Simulation summary

With GGA-PBEsol, we obtain for ordered Sc0.75Al0.25N (I4/mmm, tetragonal) (ε_biax = +1% in the (001) plane) (remark: doubtful: the gap is so narrow that the bands may be inverted) a hole effective mass (harmonic mean over directions) of 0.334 m0.
With GGA-PBEsol, we obtain for tetragonal MgF2 (ε_[001] = +1%, uniaxial) a hole effective mass (harmonic mean over directions) of 2.968 m0, a strain energy Es of 0.346 meV/atom and a tension-positive uniaxial stress of 1.579 GPa.
Calculations on rock-salt CsH (Fm-3m) with GGA-PBEsol yield a hole effective mass (harmonic mean over directions) of 0.615 m0, an arithmetic mean of the Voigt and Reuss shear moduli of 7.54 GPa, an E_VRH of 18.17 GPa, a single-crystal elastic constant C11 of 26.52 GPa and a single-crystal elastic constant C12 of 2.12 GPa.
Calculations on antifluorite K2S with GLLB-SC (remark: doubtful) yield a hole effective mass (harmonic mean over directions) of 4.258 m0.
With GGA-PBE, we obtain for ordered YSc0.5In0.5N2 (R-3m, rhombohedral) a hole effective mass (harmonic mean over directions) of 0.567 m0.
With GGA-PBE, we obtain for antifluorite Li2O (ε_biax = -2% in the (001) plane) a hole effective mass (harmonic mean over directions) of 1.314 m0, a strain energy Es of 4.139 meV/atom and a mean in-plane stress σ∥ (positive = tensile) of -4.331 GPa.
With r²SCAN, we obtain for AlBN2 (P-4m2) (+1% biaxial strain in the (110) plane) a hole effective mass (harmonic mean over directions) of 0.696 m0, a strain energy Es of 2.324 meV/atom and a mean in-plane stress σ∥ (positive = tensile) of 4.717 GPa.
With GGA-PBEsol, we obtain for rock-salt LiBr (Fm-3m, cubic) a hole effective mass (harmonic mean over directions) of 1.007 m0, an arithmetic mean of the Voigt and Reuss shear moduli of 19.06 GPa, an E_VRH of 46.87 GPa, a single-crystal elastic constant C11 of 52.78 GPa, a single-crystal elastic constant C12 of 17.00 GPa and a single-crystal elastic constant C44 of 19.88 GPa. When LiBr (Fm-3m) is measured, the shear modulus is 15.06 GPa (rock salt, 295 K, Hill average of single-crystal elastic constants, ultrasonic pulse), the Young's modulus is 37.67 GPa (NaCl structure, polycrystal, 298 K, Voigt-Reuss-Hill average of single-crystal constants, from single-crystal elastic constants), the C11 is 39.37 GPa (NaCl structure, single crystal, 298 K, adiabatic, ultrasonic), the C12 is 18.8 GPa (rock salt, single crystal) and the C44 is 19.1 GPa (rock salt, single crystal).
With r2SCAN+rVV10, we obtain for InBPSb (R3m) (+1.5% biaxial strain in the (0001) plane) a hole effective mass (harmonic mean over directions) of 0.147 m0, a strain energy Es of 5.003 meV/atom and a mean in-plane stress σ∥ (positive = tensile) of 2.464 GPa.
Calculations on LuRbS2 (R-3m, rhombohedral) with r²SCAN yield a hole effective mass (harmonic mean over directions) of 0.534 m0.
Calculations on InNaO2 (R-3m, rhombohedral) with GGA-PBEsol (remark: doubtful) yield a hole effective mass (harmonic mean over directions) of 1.796 m0.
Calculations on w-AlN (ε_biax = +1% in the (0001) plane) with PBEsol+D3 yield a hole effective mass (harmonic mean over directions) of 0.633 m0.
Calculations on rock-salt RbF (Fm-3m) (at 1 GPa) with GGA-PBEsol (remark: doubtful) yield a hole effective mass (harmonic mean over directions) of 2.508 m0.
With r²SCAN, we obtain for ordered In0.5Al0.5P (P3m1, trigonal) a hole effective mass (harmonic mean over directions) of 0.336 m0.
Calculations on CuBa2O2I (R-3m, rhombohedral) with DFT-LDA (remark: doubtful) yield a hole effective mass (harmonic mean over directions) of 4.626 m0.
With GGA-PBEsol, we obtain for Al2InP3 (P3m1, trigonal) a hole effective mass (harmonic mean over directions) of 0.298 m0.
With r²SCAN, we obtain for zinc-blende ZnS (F-43m) (+2% uniaxial strain along [110], other dimensions held) a hole effective mass (harmonic mean over directions) of 0.401 m0, a strain energy Es of 3.000 meV/atom and a tension-positive uniaxial stress of 2.609 GPa. Measurements on unstrained ZnS (zincblende, F-43m) find a hole mass of 0.59 m_e (300 K).
With GGA-PBE, we obtain for rhombohedral Al4C3 a hole effective mass (harmonic mean over directions) of 0.712 m0.
With PBE+SOC, we obtain for antifluorite Li2Se (Fm-3m) (+0.5% biaxial strain in the (001) plane) a hole effective mass (harmonic mean over directions) of 0.564 m0.
With GGA-PBE, we obtain for NiHfGe (F-43m, cubic) (ε_biax = -3.6% in the (001) plane) a hole effective mass (harmonic mean over directions) of 0.487 m0, a strain energy Es of 39.73 meV/atom and a mean in-plane stress σ∥ (positive = tensile) of -11.22 GPa.
Calculations on Zn2STe (R3m) (-1% uniaxial strain along [0001]) with GLLB-SC yield a hole effective mass (harmonic mean over directions) of 0.255 m0.
Calculations on antifluorite Na2Se with DFT-LDA yield a hole effective mass (harmonic mean over directions) of 0.692 m0, an arithmetic mean of the Voigt and Reuss shear moduli of 16.60 GPa, an E_VRH of 41.78 GPa, a single-crystal elastic constant C11 of 50.56 GPa and a single-crystal elastic constant C12 of 17.93 GPa.
With GGA-PBEsol, we obtain for Zr2N2S (P-3m1, trigonal) (ε_biax = +2% in the (0001) plane) a hole effective mass (harmonic mean over directions) of 0.430 m0, an arithmetic mean of the Voigt and Reuss shear moduli of 80.35 GPa, an E_VRH of 204.6 GPa, a single-crystal elastic constant C11 of 252.8 GPa and a single-crystal elastic constant C12 of 115.3 GPa.
With WC, we obtain for LiF (Fm-3m) (at 6 GPa) (remark: doubtful) a hole effective mass (harmonic mean over directions) of 2.265 m0.